Simulation summary

- orthorhombic W$_2$HfTaN$_4$ (Pmm2), ordering with Pmm2 symmetry, 22% of pairs unlike: WC (remark: doubtful: it includes the strain energy of another functional's geometry) ΔE relative to the Pmm2 ordered structure (44% unlike pairs) 48.96 meV per atom